Simulation summary

crystal; symmetry; system; theory; remark; result
amorphous 1:1:2 indium-gallium-zinc oxide; -; "In atom (neighbours O at 2.02, 2.06 and 2.06 Å; H at 1.79 Å; nearest metal Ga at 3.16 Å; 1.79 Å from the defect) at an O vacancy holding two H (charge 0; as two H on metals; the missing O was bonded to 1 In, 1 Ga and 2 Zn; nearest metals In at 1.9 Å, Zn at 2.4 Å, Zn at 2.4 Å, Ga at 2.7 Å and Zn at 3.4 Å)"; LAK ΔSCF on r2SCAN geometries; "not checked against measurements; a learned potential made the glass; includes a lasting rearrangement of the glass"; XPS chemical shift ΔE_b of the In 3d level relative to its mean in the defect-free film 0.54 eV
amorphous 4:2:3 indium-gallium-zinc oxide; -; "O atom (of a hydroxyl; neighbours Zn at 2.09 Å (which has 5 O), In at 2.18 Å (6 O), In at 2.34 Å (6 O); H at 0.994 Å; 0.99 Å from the defect) at interstitial H (charge +1; as a hydroxyl; nearest metals Zn at 2.3 Å, In at 2.6 Å, In at 2.6 Å, Zn at 2.6 Å and In at 3.0 Å), broadened by 1 eV, energy scale aligned to the experimental peak of ZnO"; LAK with a full core hole on r2SCAN geometries; "such values missed their lab check; a learned potential made the glass; the structure isn't a minimum in HSE06; includes a lasting rearrangement of the glass"; "O K-edge XANES onset energy at σ = 0.25 Mb 533.42 eV; O K-edge XAS centroid (528–548 eV) 539.31 eV; energy of the 1st of 2 peaks in the oxygen K-edge X-ray absorption spectrum 535.6 eV; hν at the 2nd of 2 O K-edge absorption maxima 538.9 eV"
clean W(110) surface; -; "reaction HfCp(OMe)3 → Hf(C5H5)(OMe)2* + OMe* (HfCp(OMe)3 = (cyclopentadienyl)trimethoxohafnium) at a full inhibitor layer of acetylacetone (enol) (bound by Hacac → C5H7O2* + ½ H2; 2.7 per nm²), supercell area 1.48 nm², p_gas = 10 Pa"; transition-state theory on rev-vdW-DF2//r2SCAN+rVV10; "not checked against measurements; the product can fall back, so it assumes a further step that takes 1 s; with estimated vibrations"; "log10(r_net / s⁻¹) per site at 150 °C, competing reactions neglected -30.6; log10(r_net / s⁻¹) per site at 250 °C, competing reactions neglected -26.5; log10(r_net / s⁻¹) per site at 350 °C, competing reactions neglected -25.1"
a-InGaZnO4 (cooling rate 3 K/ps); -; O atom (neighbours Zn at 1.91 Å (which has 4 O), Zn at 1.97 Å (4 O), In at 2.08 Å (5 O), In at 2.56 Å (6 O)), quenched structure 2, no defects, broadening of 1 eV, energy axis shifted so the ZnO peak matches experiment; LAK with a full core hole on r2SCAN geometries; "such values missed their lab check; a learned potential made the glass"; "O K-edge XANES onset energy at σ = 0.25 Mb 531.30 eV; O K-edge XAS centroid (528–548 eV) 538.64 eV; energy of the 1st of 3 peaks in the oxygen K-edge X-ray absorption spectrum 533.1 eV; hν at the 2nd of 3 O K-edge absorption maxima 538.3 eV; O K-edge absorption peak energy (3rd of 3 peaks) 541.6 eV"
hydroxylated monoclinic ZrO2 (-111) surface with a bridging OH density of 4.5 nm⁻²; -; "reaction O-H* + Ru(tmm)(CO)3 → O-Ru(CO)3(tmm·H)* (Ru(tmm)(CO)3 = tricarbonyl(trimethylenemethane)ruthenium) at a full inhibitor layer of acetic acid (bound by AcOH + OH* → C2H3O2* + H2O; 4.5 per nm²), less one molecule per cell,, 1.33 nm² surface unit cell"; rev-vdW-DF2//r2SCAN+rVV10; not checked against measurements; "E_TS relative to the separated reactants 1.23 eV; activation barrier from the adsorbed state 1.97 eV; change in transition-state energy on inhibition, inhibited minus uninhibited, most favourable site on each surface 0.85 eV; reaction energy before product desorption, relative to the separated reactants 0.45 eV"
SiMe2(NMe2)2 adsorbed on α-cristobalite SiO2(101) with 4.9 Si-CH3 per nm²; -; 0.61 intact molecules per nm²; r2SCAN+rVV10; -; "slab deformation energy 0.05 eV; deformation energy of the adsorbate 0.03 eV; interaction energy between the distorted adsorbate and distorted surface -0.57 eV; nonlocal correlation contribution to the adsorption energy (dispersion) -0.43 eV"
the reaction 3/2 RuSi(s) + Ru(chd)(CO)3(g) → 3/2 SiO2(s) + 5/2 Ru(s) + 7 C(s) + 2 CH4(g); -; chd: 1,3-cyclohexadiene; optB88-vdW//rev-vdW-DF2; this method missed its lab check, putting depositions too far uphill; "reaction energy (electronic) -9.70 eV; reaction free energy ΔG(T = 200 °C, p_i = 1 bar for each gas) -9.60 eV; reaction free energy ΔG(T = 300 °C, p_i = 1 bar for each gas) -9.58 eV; reaction free energy ΔG(T = 400 °C, p_i = 1 bar for each gas) -9.54 eV"
wurtzite CoO(0001) with 5.7 bridging OH per nm² (a model of cobalt's native oxide); -; reaction O-H* + Mo(NMe2)4 → O-Mo(NMe2)3* + HNMe2 (Mo(NMe2)4 = tetrakis(dimethylamido)molybdenum), 1.40 nm² cell; HSE06-D3(BJ)//r2SCAN+rVV10; "r2SCAN+rVV10 missed its lab check on barriers; a spin crossing wasn't calculated; an electron probably moves on adsorption; includes a rearrangement of the surface"; activation barrier from the adsorbed state -0.07 eV
oxidative addition reaction RhH(CO)3 + HCl → RhH2Cl(CO)3 in the gas phase; -; -; ωB97X-D3(BJ); -; "activation entropy at 298 K and 1 bar relative to the separated reactants on the singlet surface -136.3 J/(mol K); ΔE_ZPE (singlet TS minus separated reactants) 2.4 kJ/mol"
reaction Al(C2H5)2(Cp)* → Al(C2H5)(Cp)* + C2H5* on Al/Co-terminated CoAl(110); -; -; harmonic transition-state theory on optB88-vdW//rev-vdW-DF2; "the same calculation in rev-vdW-DF2 missed its lab check on barriers; the program warned about an electronic state"; "decadic logarithm of the forward rate coefficient in s⁻¹ at 200 °C 12.9; decadic logarithm of the forward rate coefficient in s⁻¹ at 300 °C 12.9; decadic logarithm of the forward rate coefficient in s⁻¹ at 400 °C 12.8; lg(k_rev/s⁻¹) at 300 °C, site-normalised, unit coverages 9.6; log10 of the reactive sticking coefficient at 300 °C 0.0"
β-Si3N4; P63/m; Y on Si's site, charge -2, spin 1/2, about Cs symmetry, nucleus: N with 3 Si at 1.71 to 1.76 Å, 3.25 Å from the atom with the most spin; HSE06; this charge is never the stable one; "¹⁴N isotropic hyperfine coupling constant 49.6 MHz; b(¹⁴N) in A∥ = a + 2b 2.04 MHz; C_Q(¹⁴N) -1.95 MHz; electric field gradient asymmetry parameter 0.23; spin-up minus spin-down electron count in the atom's Voronoi cell 0.077 electrons; s contribution to the site's PAW-sphere spin magnetisation 0.015 electrons"
fluorite CaF2; -; Si_F; r2SCAN; the spin is unsure; "unpaired electron number in the q = -2 state 1; unpaired electron number in the q = -3 state 0.0; Si site-projected magnetic moment inside the PAW augmentation sphere, defect charge +2 0.28 Bohr magnetons; Si site-projected magnetic moment inside the PAW augmentation sphere, defect charge 0 0.28 Bohr magnetons; Si site-projected magnetic moment inside the PAW augmentation sphere, defect charge -1 0.54 Bohr magnetons; Si site-projected magnetic moment inside the PAW augmentation sphere, defect charge -2 0.26 Bohr magnetons"
zinc-blende GaAs; F-43m; Ru on Ga's site; DD-RSH-CAM; -; "q_max (stable charge states) 1 e; minimum stable charge state -1 e"
reaction Al(C2H5)(acac)* → Al(C2H5)* + acac* on Al-terminated θ-CuAl2(001); -; acac: acetylacetonate; RPBE//rev-vdW-DF2; DFT didn't follow the whole path; energy barrier for the surface reaction from the adsorbed initial state 0.91 eV
cubic Nb; Im-3m; H bound to a monovacancy; RPBE on rescaled r2SCAN geometries; not checked against measurements; "log10 of the vacancy concentration per host atom required to trap 50% of the H at 100 °C -5.4; log10 of the vacancy concentration per host atom required to trap 50% of the H at 400 °C -3.2; log10 of the vacancy concentration per host atom required to trap 50% of the H at 800 °C -2.2"
LaBr2⁻ formation through loss of neutral NH2 in DEA to gaseous LaBr2(NH2); -; -; PBE0-D3(BJ)//ωB97X-D3(BJ); not checked against measurements; reaction threshold energy from thermochemistry at 0 K 2.92 eV